Calculated properties

Y3AsS6 (space group Cmc21, No. 36) | DFT (r2SCAN) | shortest As–S distance 2.27 Å | shortest Y–S distance 2.70 Å
Ca3BN3 (space group P4/mmm, No. 123) | DFT (r2SCAN) | hole eff. mass (ab plane) 0.55 m_e
MgZn5 (space group Cmmm, No. 65) | DFT (r2SCAN) | width of the hyperbolic frequency range 0.00 eV | absorptive part ε_2 of the interband dielectric function averaged from 800 to 2500 nm 75
KNaSrBr4 (space group Imma) | r2SCAN+rVV10 | average QTAIM charge of K 0.85 e | average QTAIM charge of Na 0.88 e | average QTAIM charge of Sr 1.59 e | average QTAIM charge of Br -0.83 e
ScAlCl6 (space group C2, No. 5) | r2SCAN+rVV10 shifted to the HSE06 gap | refractive index at 589 nm normal to the ab plane 1.80 | refractive index along the a axis at 589 nm 1.85 | index of refraction along b at a wavelength of 589 nm 1.86
KRuRhAs2 (space group I-4m2, No. 119) | DFT (r2SCAN) | ω_p 2.86 eV | √⟨v_F²⟩ 5.03 ×10⁵ m/s | figure of merit ρ_0λ 31.3 ×10⁻¹⁶ Ω m² | minimum unscreened plasma frequency 1.23 eV | largest intraband plasma frequency 3.39 eV | best-axis ρλ 22.8 ×10⁻¹⁶ Ω m²
BaPd3Cu2 (space group P6/mmm, No. 191) | DFT (r2SCAN) | zz component of the Ba electric-field-gradient tensor in its principal axis system 8.73 ×10²¹ V/m² | electric field gradient asymmetry η at the barium nucleus 0.00 | absolute value of the nuclear quadrupole coupling constant of barium 49.8 MHz | highest-frequency Ba NQR line 24.9 MHz | zz component of the Pd electric-field-gradient tensor in its principal axis system -10.7 ×10²¹ V/m² | electric field gradient asymmetry η at the palladium nucleus 0.36
ZrMo2Al4 (space group I4/mmm, No. 139) | DFT (r2SCAN) | ω_p 3.26 eV | √⟨v_F²⟩ 3.83 ×10⁵ m/s | figure of merit ρ_0λ 19.8 ×10⁻¹⁶ Ω m² | minimum unscreened plasma frequency 3.16 eV | largest intraband plasma frequency 3.46 eV | best-axis ρλ 18.6 ×10⁻¹⁶ Ω m²